Q: What does mBJ give for BeMg3STe3 (R3m, no. 160)?
A: The computed band gap is 2.8 eV.

Q: What does HSE06 hybrid DFT give for LaCuZn2Ge (Fmm2, no. 42)?
A: The computed band gap is 0.0 eV.